First-principles data

With r²SCAN+rVV10, we obtain for the Nb-Ni compound NbNi$_{2}$ (Immm) an enthalpy of formation of -0.22 eV per atom.

With LDA, we obtain for the V-Cr-Mn compound V$_{2}$CrMn (P4/mmm) a V/N of 11.4 Å³/atom.

Calculations on CoPtAgCu (Pmm2) with LDA yield a DOS within ~0.2 eV of E$_{F}$ of 1.157 states/eV per atom, a Fermi-surface average of v$_{F}$ of 2.639 10⁵ m/s, a spin polarisation near the Fermi level of -62.02 % and a largest atomic spin magnetic moment of 1.600 μB.

Calculations on Ba$_{3}$BiNa$_{3}$Sb$_{2}$ (P-62m) with LDA yield a hole effective mass (harmonic mean over directions) of 0.194 m₀.

With HISS, we obtain for Hg$_{3}$STe$_{4}$Zn$_{2}$ (R3m) a V/N of 30.3 Å³/atom.

Calculations on the yttrium nickel germanide YNi$_{2}$Ge$_{2}$ (P4/nmm) with PBEsol yield a V/N of 15.5 Å³/atom.

With HSE12, we obtain for the lanthanum ruthenium zinc carbide LaRu$_{2}$Zn$_{2}$C (P4/mmm) an elastic stiffness c33 of 231.7 GPa, an elastic stiffness c44 of 77.36 GPa, a Poisson's ratio (Hill) of 0.244, a polycrystalline P-wave velocity of 5.795 km/s, a speed of sound (shear waves, polycrystal) of 3.371 km/s and a Debye characteristic temperature from elastic data of 444.5 K.

Calculations on the barium zirconium tin oxide BaZrSn$_{2}$O$_{6}$ (P4mm) with PBEsol (remark: doubtful) yield a hole effective mass (harmonic mean over directions) of 1.851 m₀.

Calculations on the Sc-Au-Sn compound ScAuSn (P-6m2) with r²SCAN yield a theoretical density of 9.646 g/cc, a mean nearest-neighbour (NN) spacing of 2.842 Å, a cell parameter a of 4.650 Å, a length of lattice vector c of 3.315 Å and a smallest separation between any gold atom and another atom of 2.685 Å.

With r²SCAN, we obtain for La2Pd4GaAl3 (P-4m2) (-3.6% uniaxial strain along [001]) a V/N of 19.6 Å³/atom.

With PBEsol, we obtain for the cadmium zinc selenide Cd$_{3}$Zn$_{2}$Se$_{5}$ (I-4m2) a V/N of 25.8 Å³/atom.

Calculations on double perovskite AlO$_{6}$Sr$_{2}$Ta with SevenNet-0+D3(BJ) (machine-learned potential) yield an enthalpy of formation of -3.21 eV per atom.

With PBEsol, we obtain for B$_{4}$N$_{2}$PSb (Cm) a V/N of 11.3 Å³/atom.

Calculations on the Zr-Ru-Fe-Al compound ZrRuFeAl (F-43m) with MACE-MPA-0 (machine-learned potential) yield a polycrystalline P-wave velocity of 6.068 km/s, a speed of sound (shear waves, polycrystal) of 3.406 km/s and a Debye characteristic temperature from elastic data of 457.1 K.

Calculations on the Cr-Pt compound CrPt$_{4}$ (I4/m) with SevenNet-l3i5 (machine-learned potential) (remark: not the ground state; without LO-TO splitting) yield a top zone-centre optical mode of 195 cm-1.

With rev-vdW-DF2, we obtain for CH$_{2}$As$_{4}$ (P1) a V/N of 19.1 Å³/atom.